Calculated properties

According to vdW-DF3-opt1, the (001) surface of Bi2O2S [Pnnm] (film thickness 5.7 Å) has an ionization potential of 5.10 eV.

According to PBEsol, the (001) surface of K2TeSe3 [P21/c] (18.8 Å film) has an ionization potential of 5.30 eV.

According to HSE06, the (10-11) surface of Ca3N2 [P-3m1] (film thickness 14.8 Å) has an ionization potential of 2.82 eV.

According to r2SCAN, the (100) surface of HgBaAsF [P4/nmm] (film thickness 8.9 Å) has an ionization potential of 3.54 eV.

At the PBEsol level, the (001) surface of TcSrO3 [C2/m] (film thickness 8.2 Å) shows an ionization potential of 3.99 eV.

According to HSE06, a sheet of GaRhSe3 has an ionization potential of 6.05 eV.

At the TM level, the (110) surface of thortveitite-type Sc2Ge2O7 (film thickness 5.1 Å) shows an ionization potential of 7.11 eV.

According to LDA, the (010) surface of AlGa2B2P5 [Cm] (film thickness 7.1 Å) has an ionization potential of 5.60 eV.

At the HSE06 level, the (001) surface of Pb2SeTe [P4/nmm] (film thickness 12.6 Å) shows an ionization potential of 4.69 eV.

Measurements on PbS (Fm-3m) find an ionisation energy of 5 eV (photoemission threshold). At the HSE06 level, the (11-20) surface of PbS [P6_3/mmc] (film thickness 12.2 Å) shows an ionization potential of 4.64 eV.

At the TASK level, the (10-10) surface of MgSr2S3 [P-3m1] (film thickness 7.0 Å) shows an ionization potential of 4.85 eV.

According to HSE06, the (10-10) surface of YSeF [P6_3/mmc] (film thickness 3.5 Å) has an ionization potential of 6.25 eV.

According to r2SCAN, the (001) surface of MgRb2Cl2Br2 [I4/mmm] (film thickness 8.4 Å) has an ionization potential of 6.40 eV.

At the r2SCAN level, the (110) surface of Na5Cl4Br [C2/m] (film thickness 15.1 Å) shows an ionization potential of 6.62 eV.

At the r2SCAN+rVV10 level, a sheet of ReMoTaSe6 [Cm] (number of layers: 3) (remark: doubtful) shows an ionization potential of 5.06 eV.

At the HSE06 level, the (010) surface of TiGeN2O [Cc] (film thickness 12.0 Å) shows an ionization potential of 6.02 eV.